Simulation summary

- β-Si3N4(0001) surface with 6.0 NH2/nm² and 6.0 NH/nm², reaction N-H* + N-Mg(C5H5)* → (N)2Mg* + CpH (later ligand exchange; following N-H* + MgCp2 → N-Mg(C5H5)* + CpH; the grafted Mg is bonded to one N and two NH2 of the surface), cell area 1.50 nm²: r2SCAN+rVV10 highest occupied level of the slab (before the step, relative to vacuum) -5.00 eV, lowest unoccupied level of the slab (before the step, relative to vacuum) -1.12 eV, change in the cell's outward dipole (at the transition state, from the surface before the step) 0.69 e Å, Hirshfeld charge of the reacting N atom (at the transition state) -0.37 e